With r²SCAN, we obtain for Ti2GaGe3 [Amm2] (+2.4% biaxial strain in the (001) plane, other dimensions held) a lowest zone-center optical phonon frequency (negative if imaginary) of 92.95 cm^-1. With r²SCAN, we obtain for ordered Sr1.75Ca0.25P [R3m] a density of electronic states g(E) within roughly 0.4 eV on either side of the Fermi level of 0.449 states/eV per atom. With SevenNet-0 (machine-learned potential), we obtain for ScCu2NiB [P4/mmm] a volume per atom of 12.8 Å3/atom. With PBEsol, we obtain for beryllium arsenide [P6_3/mmc] (remark: without LO-TO splitting) a highest-frequency Γ mode without LO–TO splitting of 648 cm^-1. With MN12-SX, we obtain for MgSrO2 [P4/mmm] a calculated electronic band gap of 3.96 eV. Calculations on In2Mg2Ba [I4/mmm] (keeping the BaMg2Au2 lattice) with HSE06 yield a lowest zone-center optical phonon frequency (negative if imaginary) of 88.12 cm^-1. With TASK, we obtain for Ga7As6Sb [R3m] a calculated electronic band gap of 0.51 eV. Calculations on La2Se2HF [P-6m2] with r²SCAN yield a lattice parameter a of 4.182 Å, a c-axis lattice parameter of 8.149 Å, a theoretical density of 6.131 g/cc, an average distance from each atom to its closest neighbor of 2.655 Å and an average bond length from Se to its 12 closest atoms of 3.159 Å. Calculations on BaMoO4 [P21/m] with r²SCAN (remark: doubtful) yield a conduction-band effective mass of 3.45 m₀. Calculations on InZnCa [I4/mmm] with PET-OMat-S (machine-learned potential) yield a C44 of 16.69 GPa, a ν_VRH of 0.297, a polycrystalline longitudinal sound velocity of 3.475 km s⁻¹, a polycrystalline transverse sound velocity of 1.869 km s⁻¹ and a ΘD (elastic) of 210.1 K. Calculations on As2S2Se [R-3m] with rVV10 (remark: without LO-TO splitting) yield a highest-frequency Γ mode without LO–TO splitting of 299 cm^-1. Calculations on BaSrAlNbO6 [F-43m] with PBEsol (remark: doubtful: the cell and its end members may not have kept one structure) yield a mixing energy relative to Sr2AlNbO6 and Ba2AlNbO6 in the Fm-3m structure of 6.528 meV atom⁻¹. With HSE06, we obtain for SrO2 [C2/c] a calculated electronic band gap of 4.91 eV. With r²SCAN, we obtain for BaMgC2O6 [R-3] (on the lattice of SrMgC2O6) an εs of 8.6. Calculations on Zr2InScB4 [Cmmm] with MACE-MPA-0 (machine-learned potential) yield a bulk modulus B0 of 118 GPa. Calculations on Y3GaO6 [Cmc21] (at 12 GPa) with PBEsol yield a volume per atom of 12.2 Å3/atom. Calculations on AlPd2Zr [Fm-3m] (keeping the ZrPd2In lattice) with PBEsol (remark: without LO-TO splitting) yield a highest-frequency Γ mode without LO–TO splitting of 208 cm^-1. With mBEEF, we obtain for Ni4PdW [F-43m] a density of electronic states g(E) within roughly 0.2 eV on either side of the Fermi level of 0.787 states/eV per atom. Calculations on AgPdTi4 [Cmmm] with HSE06 (remark: without LO-TO splitting) yield a highest-frequency Γ mode without LO–TO splitting of 323 cm^-1. With HSE06+D3(BJ), we obtain for Sn2TiSe6 [C2/m] (keeping the HfSn2Se6 lattice) a calculated lowest direct bandgap of 0.836 eV. Calculations on AlCuCaSr [Cm] with r²SCAN yield a density of electronic states g(E) within roughly 0.4 eV on either side of the Fermi level of 0.799 states/eV per atom. With PBEsol, we obtain for Pd4Au3Al [I4/mmm] (remark: without LO-TO splitting) a highest-frequency Γ mode without LO–TO splitting of 234 cm^-1. With TPSS, we obtain for Ba2SnNbO6 [Fm-3m] (remark: doubtful: it includes the strain energy of another functional's geometry) a formation energy from the elements of -2.51 eV atom⁻¹. With PBEsol, we obtain for SnAl2Te [I-42d] a bulk modulus B0 of 45 GPa.